formula; symmetry; case; functional; result
NiCaP2O7(001); #2; top layer half a plane of O, then half a plane of O and Ca, from the bulk band edges; r2SCAN+U; CBM depth below vacuum 4.29 eV
Ga4Sb3As; #121; As vacancy defect, at the chemical potential limit most favorable to the defect; r2SCAN+rVV10 with HSE06 band edges; ΔH_f (E_F = E_VBM + E_g/2) 2.31 eV